First-principles data

HSE06 + spin-orbit coupling gives Al0.625Ga0.375As/In0.25Al0.75P on GaAs(001) a band offset CBM(In<sub>0.25</sub>Al<sub>0.75</sub>P) − CBM(Al<sub>0.625</sub>Ga<sub>0.375</sub>As) of -0.401 eV, a band offset VBM(Al<sub>0.625</sub>Ga<sub>0.375</sub>As) − VBM(In<sub>0.25</sub>Al<sub>0.75</sub>P) of 0.496 eV, a calculated energy gap of Al<sub>0.625</sub>Ga<sub>0.375</sub>As of 1.95 eV and a calculated energy gap of In<sub>0.25</sub>Al<sub>0.75</sub>P of 2.05 eV.